First-principles data

* Pd3 Pt5 in I4/mmm, no. 139: PET-OMat-S (machine-learned potential) incompressibility 214 GPa
* Sn7Se6Te in C2/m: DFT-LDA incompressibility 57 GPa
* Al1 As1 N1 Sb1 in P3m1, no. 156: PET-OMat-S (machine-learned potential) incompressibility 65 GPa
* Al1 Li2 Rh1 in F-43m, no. 216: DFT (PBEsol) incompressibility 86 GPa
* IrPt2NiSi4 in Pm: SevenNet-0 (machine-learned potential) incompressibility 155 GPa
* Al1 Ga1 P2 in P-4m2, no. 115: GFN1-xTB (tight binding) incompressibility 69 GPa
* Ge1 S1 Sn4 Te4 in R3m, no. 160: PET-OMat-S (machine-learned potential) incompressibility 28 GPa
* MgHgS2 in R3m: PET-MAD-S 1.6 (machine-learned potential) incompressibility 56 GPa